hydroxyl-covered monoclinic HfO2(-111) with OH densities of 2.3 nm⁻² (terminal) and 2.3 nm⁻² (bridging), surface O atom (bonded to 3 Hf, and to Ni of the adsorbate; 1.2 Å below the adsorbate-free surface's top heavy atom) beside the adsorbed product of the step Ni(CO)4 → Ni(CO)3* + CO, adsorption density 0.76 nm⁻² / r²SCAN+rVV10 (remark: the product may have lower forms) / shortest bond length O-Hf: 2.10 Å / longest bond length O-Hf: 2.29 Å / bond length O-Ni (to the adsorbate): 2.02 Å